PBEsol gives ZnInSiN<sub>3</sub> (Cc, monoclinic) (at the lattice parameters of ZnInGeN<sub>3</sub>) a hole mass (harmonic mean over directions) of 0.810 m_e.
PBEsol gives Hf5AlRh4 (P4/mmm) (at 6 GPa) a density of states within about 0.2 eV of the Fermi level of 0.770 states/eV per atom.
PBEsol gives MgCuSTe (P4/mmm, tetragonal) (under 1.5 GPa) a theoretical band gap of 0.00 eV.
AM05 gives Ag3CuS2 (I41/a) (remark: doubtful: the result may have an error that comes from the set-up or the analysis) a mean electron mass of 0.81 m_e.
PBEsol gives TaWCo<sub>6</sub> (Pmm2, orthorhombic) (ε<sub>biax</sub> = -1% in the (001) plane) a volume of 11.3 Å³/atom.
LDA gives Ru2Pt7 (P-31m) an energy of formation of 0.01 eV/atom.
PET-OMat-S (machine-learned potential) predicts that CaGeSe<sub>2</sub> (Fd-3m, cubic) has a bulk modulus of 53 GPa.
HSE06 predicts that Nb8CuNi3Pt12 (R-3m) has a theoretical band gap of 0.00 eV.
MACE-MPA-0 (machine-learned potential) gives BaY2FeO6 (R-3) a bulk modulus of 73 GPa.
HSE06+D3(BJ) predicts that C7H9NO2S (P1) has a theoretical smallest direct gap of 5.148 eV.
MEAM (force field) gives PdAl<sub>2</sub> (Fm-3m, cubic) a volume of 15.7 Å³/atom.
PET-OMat-S (machine-learned potential) gives Ni<sub>3</sub>AgInBi (P-6m2, hexagonal) an energy of formation of 0.28 eV/atom.